| Compound | Symmetry | Method | Result |
|---|---|---|---|
| La3 Ni2 | R$\bar{3}$c, rhombohedral | r2SCAN | interband ε$_{2}$ at 3 eV 14; interband ε$_{2}$ at 5 eV 4.8 |
| Ni2 Pt1 Sc4 Zn1 | R$\bar{3}$m, rhombohedral | r2SCAN | interband ε$_{2}$ at 3 eV 8.5; interband ε$_{2}$ at 5 eV 9.1 |
| Ba8 In1 Pt2 Rh1 | P2/m, monoclinic | r2SCAN | interband ε$_{2}$ at 3 eV 5.5; interband ε$_{2}$ at 5 eV 3.1 |
| Ca1 La3 N4 | Pm$\bar{3}$m, cubic | r2SCAN | interband ε$_{2}$ at 0.5 eV 2.6; interband ε$_{2}$ at 0.75 eV 1.2; interband ε$_{2}$ at 1 eV 1.6; interband ε$_{2}$ at 1.25 eV 1.7; interband ε$_{2}$ at 1.5 eV 2.6; interband ε$_{2}$ at 2 eV 3.7 |
| Cu2 Mg8 Pd1 | C2/m, monoclinic | r2SCAN | interband ε$_{2}$ at 0.5 eV 119; interband ε$_{2}$ at 0.75 eV 51; interband ε$_{2}$ at 1 eV 27; interband ε$_{2}$ at 1.25 eV 20; interband ε$_{2}$ at 1.5 eV 20; interband ε$_{2}$ at 2 eV 16 |
| Hf2 Sb3 Zn1 | P$\bar{4}$m2, tetragonal | r2SCAN | interband ε$_{2}$ at 0.5 eV 38; interband ε$_{2}$ at 0.75 eV 36; interband ε$_{2}$ at 1 eV 26; interband ε$_{2}$ at 1.25 eV 21; interband ε$_{2}$ at 1.5 eV 13; interband ε$_{2}$ at 2 eV 16 |
| Li3 Pb1 | Fm$\bar{3}$m, cubic | r2SCAN | interband ε$_{2}$ at 0.5 eV 24; interband ε$_{2}$ at 0.75 eV 15; interband ε$_{2}$ at 1 eV 6.5; interband ε$_{2}$ at 1.25 eV 2.7; interband ε$_{2}$ at 1.5 eV 1.5; interband ε$_{2}$ at 2 eV 0.75 |
| Mn3 Si1 | I4/mmm, tetragonal | r2SCAN | interband ε$_{2}$ at 3 eV 19; interband ε$_{2}$ at 5 eV 9.5 |
| Ga1 Ni1 Pd2 | Fm$\bar{3}$m, cubic | r2SCAN | interband ε$_{2}$ at 3 eV 13; interband ε$_{2}$ at 5 eV 6.8 |
| C1 Ge1 Pu3 | P6$_{3}$/mmc, hexagonal | r2SCAN | interband ε$_{2}$ at 3 eV 14; interband ε$_{2}$ at 5 eV 9.4 |
| C1 In2 Rh6 | Fm$\bar{3}$m, cubic | r2SCAN | interband ε$_{2}$ at 0.5 eV 74; interband ε$_{2}$ at 0.75 eV 54; interband ε$_{2}$ at 1 eV 32; interband ε$_{2}$ at 1.25 eV 29; interband ε$_{2}$ at 1.5 eV 36; interband ε$_{2}$ at 2 eV 28 |
| Ge4 Ir1 Rh1 | C2/c, monoclinic | r2SCAN | interband ε$_{2}$ at 0.5 eV 48; interband ε$_{2}$ at 0.75 eV 31; interband ε$_{2}$ at 1 eV 30; interband ε$_{2}$ at 1.25 eV 32; interband ε$_{2}$ at 1.5 eV 24; interband ε$_{2}$ at 2 eV 14 |
| Y6Ge2SiTe3 | C2/m | r²SCAN+rVV10 | interband ε$_{2}$ at 0.5 eV 8.6; interband ε$_{2}$ at 0.75 eV 10; interband ε$_{2}$ at 1 eV 12; interband ε$_{2}$ at 1.25 eV 14; interband ε$_{2}$ at 1.5 eV 14; interband ε$_{2}$ at 2 eV 11 |
| Fe5 Pt1 | P4/mmm, tetragonal | r2SCAN | interband ε$_{2}$ at 0.5 eV 55; interband ε$_{2}$ at 0.75 eV 38; interband ε$_{2}$ at 1 eV 28; interband ε$_{2}$ at 1.25 eV 26; interband ε$_{2}$ at 1.5 eV 23; interband ε$_{2}$ at 2 eV 22 |
| As1 Cu1 Pd3 | P2$_{1}$/m, monoclinic | r2SCAN | interband ε$_{2}$ at 0.5 eV 67; interband ε$_{2}$ at 0.75 eV 52; interband ε$_{2}$ at 1 eV 47; interband ε$_{2}$ at 1.25 eV 32; interband ε$_{2}$ at 1.5 eV 27; interband ε$_{2}$ at 2 eV 18 |
| Ga1 Pd8 Pt2 | C2/m, monoclinic | r2SCAN | interband ε$_{2}$ at 0.5 eV 156; interband ε$_{2}$ at 0.75 eV 89; interband ε$_{2}$ at 1 eV 57; interband ε$_{2}$ at 1.25 eV 41; interband ε$_{2}$ at 1.5 eV 30; interband ε$_{2}$ at 2 eV 19 |